{"formula": "GeBiGaTe4", "sg": "I-4m2", "xc": "PET-MAD-S 1.6 (machine-learned potential)", "enthalpy of formation [eV atom⁻¹]": 0.0}
{"formula": "ZrWGe2", "sg": "P-6m2", "xc": "r2SCAN", "enthalpy of formation [eV atom⁻¹]": 0.0}
{"formula": "Mn2FePdNi12", "sg": "Pmmm", "xc": "LDA", "remark": "doubtful: it includes the strain energy of another functional's geometry", "enthalpy of formation [eV atom⁻¹]": 0.0}
{"formula": "PbSnO3", "sg": "Amm2", "xc": "MACE-MPA-0 (machine-learned potential)", "enthalpy of formation [eV atom⁻¹]": -1.5}
{"formula": "chalcopyrite-type ZnSnP2", "xc": "PBE", "enthalpy of formation [eV atom⁻¹]": -0.2, "observed": "formation enthalpy = -86.6 kJ/mol"}
{"formula": "Cu2CoNiO4", "sg": "C2/c", "xc": "PBE+U", "enthalpy of formation [eV atom⁻¹]": -1.0}
{"formula": "GeSi5N8", "sg": "R-3m", "xc": "PBEsol+D3(BJ)", "remark": "doubtful: it includes the strain energy of another functional's geometry", "enthalpy of formation [eV atom⁻¹]": -1.1}
{"formula": "Zr2Si3CGe4", "sg": "R3m", "xc": "PBE", "enthalpy of formation [eV atom⁻¹]": 0.2}
{"formula": "Ni2CuInSb", "sg": "P3m1", "xc": "PBE", "remark": "doubtful: it includes the strain energy of another functional's geometry", "enthalpy of formation [eV atom⁻¹]": -0.1}
{"formula": "Pb2ZrRuO6", "sg": "P4/mmm", "xc": "PBE", "enthalpy of formation [eV atom⁻¹]": -1.8}
{"formula": "InBN2", "sg": "C2/m", "xc": "LDA", "remark": "doubtful: it includes the strain energy of another functional's geometry", "enthalpy of formation [eV atom⁻¹]": -0.3}
{"formula": "Mg3HgS3Se", "sg": "Pm", "xc": "PET-OMat-S+D3(BJ) (machine-learned potential)", "enthalpy of formation [eV atom⁻¹]": -1.1}